First-principles data

According to r²SCAN, spinel CoNi2O4 (Fd-3m) has a largest single-site spin moment (m_max) of 0.000 Bohr magnetons.